Co (Fd-3m), (001) surface, 7.5 Å film by DFT-PBEsol => surface energy 2.79 J/m2; vs experiment: Co (phase not stated): mean surface energy = 2.282 J/m² (high temperature, printed temperature unit doubtful)
In2AsSb (P3m1), (11-20) surface, 6.8 Å film by revPBE+D3(BJ) (remark: doubtful: it includes the strain energy of another functional's geometry) => surface energy 0.59 J/m2